At the r2SCAN+rVV10 level, a Hf atom (bonded to 4 I, and to O of the surface) of intact adsorbed HfI4 on amorphous Si₂N₂O with surface densities of 1.7 NH₂, 3.4 OH and 3.4 NH per nm² (coverage 0.85 per nm²) (remark: one small patch, and a learned potential made the glass; the surface is metastable, as it has a lower form; a bond of the surface opens) shows a minimum Hf–I bond length of 2.74 Å, a distance from Hf to its farthest bonded I neighbor of 2.81 Å, a d(Hf–O_surf) of 2.03 Å and a vertical position with respect to the top non-H surface atom prior to adsorption of 1.7 Å.